DFT results

1. perovskite CaTiO3 with 2 Er for Ti and 1 O vacancy in 8 formula units, lowest arrangement found, stress-free, space group P1: r2SCAN+rVV10 (remark: not checked against measurements; 4f levels left out) share of O in the valence band edge 0.93, share of Ti in the conduction band edge 0.85, share of O in the conduction band edge 0.10
2. TiO2 (anatase, 16 f.u.) with Ti partially replaced by 3 P and 1 Li, lowest-energy configuration found, zero stress, space group P1: r2SCAN+rVV10 (remark: not checked against measurements) share of O in the valence band edge 0.96, share of Ti in the conduction band edge 0.95, share of O in the conduction band edge 0.05
3. perovskite-structured KNbO3, Cm phase under 0% (111) epitaxial strain: r2SCAN+rVV10 (remark: not checked against measurements; functionals give different space groups) share of O in the valence band edge 1, share of Nb in the conduction band edge 0.84, share of O in the conduction band edge 0.14
4. Al-doped SrZrO3 perovskite with 1 Al on Zr sites and 1 interstitial hydrogen per 8 f.u., lowest-energy configuration found, zero stress, space group P1: r2SCAN+rVV10 (remark: not checked against measurements) share of O in the valence band edge 0.96, share of Zr in the conduction band edge 0.81, share of Sr in the conduction band edge 0.10, share of O in the conduction band edge 0.08
5. rock-salt MgO with 8 Be for Mg in 16 formula units, lowest arrangement found, stress-free, space group I41/a: r2SCAN+rVV10 (remark: not checked against measurements; the rock-salt cell is probably only metastable; the rock-salt cell is far from its ideal form) share of O in the valence band edge 0.94, share of Be in the valence band edge 0.06, share of O in the conduction band edge 0.57, share of Mg in the conduction band edge 0.34, share of Be in the conduction band edge 0.08
6. perovskite BaZrO3 with 2 Nd for Ba and 1 Ba vacancy in 8 formula units, lowest arrangement found, stress-free, space group Pmm2: r2SCAN+rVV10 (remark: not checked against measurements; 4f levels left out) share of O in the valence band edge 0.97, share of Zr in the conduction band edge 0.83, share of O in the conduction band edge 0.09, share of Ba in the conduction band edge 0.05
7. perovskite CaTiO3 with 1 Zn for Ti and 2 La for Ca in 8 formula units, lowest arrangement found, stress-free, space group P1: r2SCAN+rVV10 (remark: not checked against measurements) share of O in the valence band edge 0.71, share of Zn in the valence band edge 0.23, share of Ti in the conduction band edge 0.93
8. (110)-oriented SrTiO3/SrHfO3 perovskite superlattice, alternating blocks of 1 and 3 cation layers, unstressed cell, SG P21: r2SCAN+rVV10 (remark: not checked against measurements) share of O in the valence band edge 0.95, share of Ti in the conduction band edge 0.74, share of Hf in the conduction band edge 0.16, share of O in the conduction band edge 0.06
9. (110)-oriented BaTiO3/BaSnO3 perovskite superlattice, alternating 1 and 1 cation layers, stress-free, space group P4mm: r2SCAN+rVV10 (remark: not checked against measurements) share of O in the valence band edge 0.99, share of Ti in the conduction band edge 0.45, share of Sn in the conduction band edge 0.32, share of O in the conduction band edge 0.23
10. (001)-oriented rock-salt MgO/ZnO superlattice, alternating 3 and 1 cation layers, stress-free, space group P4/mmm: r2SCAN+rVV10 (remark: not checked against measurements) share of O in the valence band edge 0.67, share of Zn in the valence band edge 0.33, share of O in the conduction band edge 0.43, share of Zn in the conduction band edge 0.43, share of Mg in the conduction band edge 0.14
11. a (001) superlattice of anatase TiO2 and GeO2, 5 and 1 cation planes in turn, stress-free, space group I-4m2: r2SCAN+rVV10 (remark: not checked against measurements) share of O in the valence band edge 0.94, share of Ti in the valence band edge 0.06, share of Ti in the conduction band edge 0.98
12. perovskite SrHfO3 with 1 La and 1 K for Sr per 8 formula units, Pm-symmetry configuration, lowest in energy of those found, stress σ = 0: r2SCAN+rVV10 (remark: not checked against measurements) share of O in the valence band edge 0.95, share of Hf in the conduction band edge 0.77, share of Sr in the conduction band edge 0.08, share of La in the conduction band edge 0.07, share of O in the conduction band edge 0.07